crystal, system, functional, remark, "minimum segregation energy over all sites, relative to the most stable bulk Ir site (negative if bound) [eV]"
Si at the [1-10]-tilt Σ11 (113) symmetric grain boundary in fcc Ir, 1.17 at/nm² of solute, DFT-PBEsol, the same calculation in r2SCAN missed its lab check, -0.54